First-principles data

According to GW (G₀W₀@r2SCAN), Cd₂BiSbO₆ (R3̄) has an onset of strong absorption (10 per μm) of 4.001 eV, a reflectance at 589 nm of 13.90 %, a refractive index at 589 nm of 2.189, an extinction coefficient at 589 nm of 0.000, a refractive index at 193 nm of 2.154 and an extinction coefficient at 193 nm of 0.994.

According to PET-OMat-S (machine-learned potential), HfCo2Al5 (I4/mmm) has a bulk modulus of 126 GPa.

At the DFT-LDA level, Ge₃SeTe₂ (P3m1) shows a formation energy of -0.1 eV per atom.

According to LAK, BaAgAsO₄ (P4̄2c) (at the lattice parameters of BaAgPO₄) has a calculated smallest direct gap of 2.323 eV.

At the GGA-PBEsol level, Zr₄Co₃NiSi₄ (I4̄2m) shows a volume of 16 Å³ per atom.

At the r²SCAN level, MgGa2SnN4 (Pmm2) shows a hole mass (harmonic mean over directions) of 0.333 m_e.

At the r2SCAN+D3(BJ) level, 3R-niobium disulfide (uniaxial strain ε = +1% along [112̄0]) (remark: doubtful: the average over energy may be far from the value at the Fermi level itself, and can even change the other way) shows a density of states within about 0.2 eV of the Fermi level of 0.928 states/eV per atom.

At the HSE level, ZrHg₂Sb (I4̄m2) shows a calculated band gap of 0.0 eV.